DFT results

DFT-r2SCAN run on Co4CuGa11 (space group P2/m) (remark: metallic, and in good metals electrons carry most of the heat) finished: Pugh ratio (K/G) = 1.73, speed of sound (longitudinal) = 5.22 km/s, transverse acoustic velocity = 2.98 km/s, mean acoustic wave velocity = 3.31 km/s, T_Debye = 399 K, glass limit of κ_lat = 1.0 W m⁻¹ K⁻¹
DFT-r2SCAN run on 9R Na (space group R-3m) finished: average Bader volume per Na atom = 26.8 Å³